First-principles data

| compound | symmetry | functional | shear modulus [GPa] | Young's modulus [GPa] |
|---|---|---|---|---|
| Ti2CAs | #194 | DFT-r2SCAN | 79 | 208 |
| Li5Ni2Fe5O12 | #5 | r2SCAN+U | 88 | 221 |
| Hf2TiN3 | #164 | DFT-r2SCAN | 176 | 436 |
| Al2SiTe | #115 | r2SCAN+rVV10 | 34 | 85 |
| B2 YIr | - | DFT-r2SCAN | 46 | 124 |
| Li2HfSe3 | C2/m | r2SCAN+rVV10 | 31.6 | 77 |
| FeZrF6 | #2 | r2SCAN+U | 14 | 27 |
| Na2Pb2Ge2O7 | #147 | DFT-r2SCAN | 27 | 69 |
| NaTl3F6 | #225 | DFT-r2SCAN | 18 | 48 |
| Cr3Al | #166 | DFT-r2SCAN | 119 | 263 |
| CsBa2Cr2F11 | I4/mmm | r2SCAN+U | 17 | 45 |
| Ti2CrPd | #123 | DFT-r2SCAN | 63 | 165 |
| NbZn6 | #225 | DFT-r2SCAN | 43.9 | 113 |
| Ag2MoO4 | Fd-3m | DFT-r2SCAN | 11 | 32 |
| CaV2O5 | #59 | r2SCAN+U | 49 | 122 |
| CuAu-type In0.5Ga0.5P | - | DFT-r2SCAN | 43 | 110 |